Computed values

zinc tantalate (ZnTa2O6) in Imm2, (100) face, slab thickness = 11.3 Å | DFT (r2SCAN) | calculated lowest direct band-gap energy E_dir: 4.036 eV [measured: bulk ZnTa2O6 (Pbcn): band gap 4.36 eV]